Calculated properties

According to scalar-relativistic Hartree-Fock, a single gas-phase pair of neutral Lu and Hg atoms (lowest electronic state found, spin-unrestricted) (remark: unlike r2SCAN's) has a 2M_S at R = 0.8 Å of 3, a 2M_S at R = 0.9 Å of 3 and a 2M_S at R = 1.8 Å of 3.